Simulation summary

Zr3Nb2N5 (R-3m, rhombohedral); r²SCAN; energy of formation: -1.65 eV/atom
LaFe2Si2 (I4/mmm, tetragonal); revPBE (remark: doubtful: it includes the strain energy of another functional's geometry); energy of formation: -0.56 eV/atom
TiSn2SSe5 (P3m1); LDA; energy of formation: -0.60 eV/atom
NiFe (R-3m, rhombohedral); r²SCAN (remark: doubtful: it includes the strain energy of another functional's geometry); energy of formation: 0.00 eV/atom
ScCd2 (Fd-3m, cubic); LAK (remark: doubtful: it includes the strain energy of another functional's geometry); energy of formation: -0.09 eV/atom
NaLiSc2Hf4O12 (Pm, monoclinic); MACE-MPA-0 (machine-learned potential); energy of formation: -3.41 eV/atom
Ru2GeO (P-6m2, hexagonal); PBE (remark: doubtful: it includes the strain energy of another functional's geometry); energy of formation: 0.08 eV/atom
Ba5V2Cr3O14 (P3m1); PBE+U; energy of formation: -2.71 eV/atom